First-principles data

r2SCAN gives an excess hydrogen atom in a-Ti$_{35}$Al$_{15}$N$_{50}$ (in one cell, at the most stable site, with nearby atoms Al 1.84, Ti 1.92, Ti 2.06 Å away, without zero-point energy) (remark: not checked against measurements; a learned potential made the glass) a solution energy per atom at the most stable site relative to H$_{2}$ gas of -0.77 eV. r2SCAN predicts that an excess chlorine atom in a-WSi$_{2}$ (in one cell, at the most stable site, with nearby atoms W 2.36, W 2.40, Si 2.82 Å away, without zero-point energy) (remark: not checked against measurements; a site's energy may be too low, if the glass itself settled; a most stable site has a host atom moved to another place, and a lower one may have been missed; a learned potential made the glass) has a solution energy per atom at the most stable site relative to Cl$_{2}$ gas of 0.33 eV. RPBE on rescaled r2SCAN geometries predicts that an extra O atom in amorphous Ru70Ta30 (mean over cells, without zero-point energy) (remark: not checked against measurements; a most stable site has a host atom moved to another place, and a lower one may have been missed; a learned potential made the glass) has an energy of solution per solute atom at the most favorable site with respect to gas-phase triplet O$_{2}$ of -2.11 eV. PBEsol on rescaled r2SCAN geometries predicts that an excess fluorine atom in a-Ru$_{50}$Ta$_{50}$ (most favorable site in a single supercell, 2.09, 2.20, 2.30 and 2.42 Å from nearby Ta atoms, zero-point energy not included) (remark: not checked against measurements; a learned potential made the glass) has a solution energy per atom at the most stable site relative to F$_{2}$ gas of -2.27 eV. r2SCAN gives an excess hydrogen atom in a-Ta$_{2}$N (one cell, most stable site, distances to neighboring Ta atoms 1.90, 2.04 and 2.05 Å, without ZPE correction) (remark: not checked against measurements; a learned potential made the glass) a solution energy per atom at the most stable site relative to H$_{2}$ gas of -0.66 eV. r2SCAN predicts that an excess oxygen atom in a-Ta$_{4}$N$_{5}$ (one cell, most stable site, distances to neighboring Ta atoms 2.09, 2.10 and 2.19 Å, without ZPE correction) (remark: not checked against measurements; a learned potential made the glass) has an energy of solution per solute atom at the most favorable site with respect to gas-phase triplet O$_{2}$ of -4.09 eV. RPBE on rescaled r2SCAN geometries gives an excess nitrogen atom in a-MoN (averaged over cells, excluding ZPE) (remark: not checked against measurements; a most stable site has a host atom moved to another place, and a lower one may have been missed; a learned potential made the glass) a solution energy per atom at the most stable site relative to N$_{2}$ gas of -0.12 eV. r2SCAN gives an excess nitrogen atom in a-WN (most favorable site in a single supercell, 1.99, 1.99, 2.07 and 2.23 Å from nearby W atoms, zero-point energy not included) (remark: not checked against measurements; a learned potential made the glass) a solution energy per atom at the most stable site relative to N$_{2}$ gas of -0.56 eV. r2SCAN gives an excess nitrogen atom in a-W$_{2}$N (most favorable site in a single supercell, 2.02, 2.08, 2.09 and 2.09 Å from nearby W atoms, zero-point energy not included) (remark: not checked against measurements; the glass itself settled at a site, which makes this unsure; a learned potential made the glass) a solution energy per atom at the most stable site relative to N$_{2}$ gas of -1.39 eV. r2SCAN predicts that an excess oxygen atom in a-Ti$_{35}$Si$_{22}$N$_{43}$ (in one cell, at the most stable site, with nearby atoms Si 1.71, Ti 2.09, Ti 2.14, Ti 2.17, Ti 2.30 Å away, without zero-point energy) (remark: not checked against measurements; a site's energy may be too low, if the glass itself settled; a most stable site has a host atom moved to another place, and a lower one may have been missed; a learned potential made the glass) has an energy of solution per solute atom at the most favorable site with respect to gas-phase triplet O$_{2}$ of -4.58 eV. PBEsol on rescaled r2SCAN geometries gives an extra O atom in amorphous Ta50Si20N30 (mean over cells, without zero-point energy) (remark: not checked against measurements; the glass itself settled at a site, which makes this unsure; a learned potential made the glass) an energy of solution per solute atom at the most favorable site with respect to gas-phase triplet O$_{2}$ of -3.32 eV. RPBE on rescaled r2SCAN geometries gives an excess oxygen atom in a-Ru$_{37}$Ta$_{37}$N$_{26}$ (one cell, most stable site, distances to neighboring Ta atoms 2.05, 2.15 and 2.17 Å, without ZPE correction) (remark: not checked against measurements; a learned potential made the glass) an energy of solution per solute atom at the most favorable site with respect to gas-phase triplet O$_{2}$ of -3.11 eV. RPBE on rescaled r2SCAN geometries predicts that an excess hydrogen atom in a-Ni$_{50}$Zr$_{50}$ (averaged over cells, excluding ZPE) (remark: the same calculation in r2SCAN missed its lab check on diffusion barriers; the glass itself settled at a site, which makes this unsure; a learned potential made the glass) has a solution energy per atom at the most stable site relative to H$_{2}$ gas of -0.66 eV. r2SCAN gives an excess oxygen atom in a-TiN (one cell, most stable site, distances to neighboring Ti atoms 1.91, 1.95 and 2.31 Å, without ZPE correction) (remark: not checked against measurements; a most stable site has a host atom moved to another place, and a lower one may have been missed; a learned potential made the glass) an energy of solution per solute atom at the most favorable site with respect to gas-phase triplet O$_{2}$ of -5.11 eV. RPBE on rescaled r2SCAN geometries predicts that an extra H atom in amorphous Ta36Si14N50 (in one cell, at the most stable site, with nearby atoms Ta 1.85, Ta 1.86, N 2.39 Å away, without zero-point energy) (remark: not checked against measurements; a learned potential made the glass) has a solution energy per atom at the most stable site relative to H$_{2}$ gas of -0.57 eV. r2SCAN predicts that an extra N atom in amorphous TaN (in one cell, at the most stable site, with nearby atoms Ta 2.14, Ta 2.18, Ta 2.18, Ta 2.21, Ta 2.22, Ta 2.39 Å away, without zero-point energy) (remark: not checked against measurements; a learned potential made the glass) has a solution energy per atom at the most stable site relative to N$_{2}$ gas of -1.76 eV. PBEsol on rescaled r2SCAN geometries gives an extra N atom in amorphous Ta36Si14N50 (in one cell, at the most stable site, with nearby atoms Si 1.74, Si 1.79, Ta 2.16, Ta 2.18 Å away, without zero-point energy) (remark: not checked against measurements; a cell of the glass isn't fully settled; a learned potential made the glass) a solution energy per atom at the most stable site relative to N$_{2}$ gas of -1.80 eV. r2SCAN predicts that an extra F atom in amorphous Ta2N (mean over cells, without zero-point energy) (remark: not checked against measurements; a cell of the glass isn't fully settled; a most stable site has a host atom moved to another place, and a lower one may have been missed; a learned potential made the glass) has a solution energy per atom at the most stable site relative to F$_{2}$ gas of -3.95 eV. RPBE on rescaled r2SCAN geometries predicts that an extra O atom in amorphous Ru72B28 (in one cell, at the most stable site, with nearby atoms B 1.40, B 1.44, Ru 2.03 Å away, without zero-point energy) (remark: not checked against measurements; a learned potential made the glass) has an energy of solution per solute atom at the most favorable site with respect to gas-phase triplet O$_{2}$ of -0.41 eV. r2SCAN predicts that an excess fluorine atom in a-WSi$_{2}$ (one cell, most stable site, distances to neighboring Si atoms 1.64, 2.47 and 2.76 Å, without ZPE correction) (remark: not checked against measurements; a most stable site has a host atom moved to another place, and a lower one may have been missed; a learned potential made the glass) has a solution energy per atom at the most stable site relative to F$_{2}$ gas of -2.92 eV. r2SCAN predicts that an extra N atom in amorphous Ru50Ta50 (in one cell, at the most stable site, with nearby atoms Ta 2.03, Ta 2.07, Ta 2.15, Ta 2.22, Ta 2.22 Å away, without zero-point energy) (remark: not checked against measurements; a learned potential made the glass) has a solution energy per atom at the most stable site relative to N$_{2}$ gas of -2.04 eV. r2SCAN predicts that an excess hydrogen atom in a-TaN (averaged over cells, excluding ZPE) (remark: not checked against measurements; a learned potential made the glass) has a solution energy per atom at the most stable site relative to H$_{2}$ gas of -0.37 eV. RPBE on rescaled r2SCAN geometries gives an excess oxygen atom in a-W$_{4}$N (most favorable site in a single supercell, 2.08, 2.09, 2.14 and 2.14 Å from nearby W atoms, zero-point energy not included) (remark: not checked against measurements; the glass itself settled at a site, which makes this unsure; a most stable site has a host atom moved to another place, and a lower one may have been missed; a learned potential made the glass) an energy of solution per solute atom at the most favorable site with respect to gas-phase triplet O$_{2}$ of -2.39 eV. PBEsol on rescaled r2SCAN geometries predicts that an excess chlorine atom in a-Ta$_{36}$Si$_{14}$N$_{50}$ (averaged over cells, excluding ZPE) (remark: not checked against measurements; a most stable site has a host atom moved to another place, and a lower one may have been missed; the glass itself settled at a site, which makes this unsure; a learned potential made the glass) has a solution energy per atom at the most stable site relative to Cl$_{2}$ gas of -1.09 eV.